First-principles data

According to DFT-r2SCAN, hexagonal Al1 La3 Ni1 S7 (P6_3) has a mean-field ordering temperature of 121 K and a Curie–Weiss temperature of -121 K. According to DFT-r2SCAN, orthorhombic Cr2 Ir1 Ru5 (Amm2) has a mean-field ordering temperature of 1420 K, a Curie–Weiss temperature of 1420 K and a magnon bandwidth W of 425 meV.